Calculated properties

ordered In₀.₅GaAl₀.₅S₃ [R3]
functional: DFT (LDA)
formation energy: -0.79 eV/atom

NbPtSe2Te2 [P2/m], at 1 GPa
functional: PBE+D3(BJ)
longest distance from Te to its first shell of neighbours: 2.763 Å
change in volume: -2.280 %

Pb2BiTaO6 [Pmm2]
functional: hybrid DFT (HSE06)
calculated band gap: 2.19 eV

Ge3SiO8 [Pmmm]
functional: r2SCAN+rVV10
calculated band gap: 2.99 eV

ordered Ge₀.₂₅Si₀.₇₅ [P3m1], (0001) biaxial strain, ε = +1.5%
functional: CHGNet 0.3.0 (machine-learned potential)
energy relative to the unstrained cell: 2.702 meV/atom
mean in-plane stress, positive in tension: 1.324 GPa

BAlAsBi [P3m1]
functional: DFT (LDA)
remark: without LO-TO splitting
highest zone-center phonon: 716 cm-1

wurtzite ZnS [P63mc]
functional: GW (G0W0 from PBE)
calculated band gap: 3.16 eV
measured: band gap = 3.91 eV (2H, 2 K, gap at Gamma)

α-B
functional: rSCAN
calculated smallest direct gap: 2.070 eV
measured: B (amorphous): smallest direct gap = 2.08 eV (298 K, onset of direct absorption, tentative assignment, 0.37 um film, optical absorption)